DFT results

At the ωB97M-V/SMD//B3LYP-D4 level, the indium silicate wet-etch step in which aqueous OH⁻ cleaves the In–O bond of the model cluster [In(OH)3-OSi(OH)3]⁻ (3 further explicit waters, etchant at 1 mol/L, hydrolysis) (remark: this method missed its lab check; continuum solvation is poor at so high a charge; includes the metal's uptake of water; the metal may hold too few waters; forms with a further bridge, which can be much lower, were left out) shows a G(product complex) − G(separated reactants) at 25 °C of 2.6 kJ/mol.

At the ωB97M-V/C-PCM//B3LYP-D4 level, the Si–Si bond-breaking reaction in H2O solution between the NH2O⁻ anion and a corner SiF-Si unit of the H-saturated Si10 cage representing a silicon (111) facet (3 further explicit waters, etchant at 1 mol/L, associative path) (remark: this method missed its lab check) shows a G(product complex) − G(separated reactants) at 25 °C of -128.1 kJ/mol.

At the ωB97M-V/C-PCM//B3LYP-D4 level, the aqueous cleavage of the Si-Si bond of SiH(OH)-Si on an edge of a ten-atom silicon cage capped with H, as on a (100) face (a cluster model of silicon), by F⁻ with NH4⁺ (3 further explicit waters, etchant at 1 mol/L, its parts already together, associative path) (remark: this method missed its lab check) shows a G(product complex) − G(separated reactants) at 25 °C of -48.0 kJ/mol.

According to PBE0-D3(BJ)/SMD//B3LYP-D4, Si-H bond breaking of SiH2(CH3)-H, modeling H-rich SiC or SiCO, by OH⁻ in aqueous medium (3 further explicit waters, etchant at 1 mol/L, associative path) (remark: this method missed its lab check) has a G(product complex) − G(separated reactants) at 25 °C of -63.8 kJ/mol.

According to r2SCAN-D4/SMD//B3LYP-D4, H3PO4-mediated Ge–O bond scission in the GeO2 model cluster Ge(OH)3-OGe(OH)3 in water (2 further explicit waters, etchant at 1 mol/L, associative path) (remark: this method missed its lab check) has a G(product complex) − G(separated reactants) at 25 °C of 1.6 kJ/mol.

According to ωB97M-V/SMD//B3LYP-D4, In–N oxidation by Br2(aq) in InN modeled as the InCl2(H2O)-NH2 cluster (3 further explicit waters, etchant at 1 mol/L, multistep oxidation) (remark: this method missed its lab check; includes the metal's uptake of water; the metal may hold too few waters) has a G(product complex) − G(separated reactants) at 25 °C of -16.7 kJ/mol.

At the PBE0-D3(BJ)/SMD//B3LYP-D4 level, the aqueous cleavage of the Si-N bond of SiF3-N(SiH3)2 (a cluster model of silicon nitride) by acid hydrolysis with H3O⁺ (4 further explicit waters, etchant at 1 mol/L, associative path) (remark: this method missed its lab check; probably too high, as the hydronium must stay beside the bond) shows a G(product complex) − G(separated reactants) at 25 °C of -7.3 kJ/mol.

According to r2SCAN-D4/SMD//B3LYP-D4, the aqueous cleavage of the Si-O bond of Si(CH=CH2)(OH)2-OSiH3 (a cluster model of a low-k film or a silane's monolayer) by water (helped by H3PO4) (3 further explicit waters, etchant at 1 mol/L, associative path) (remark: this method missed its lab check) has a G(product complex) − G(separated reactants) at 25 °C of 24.8 kJ/mol.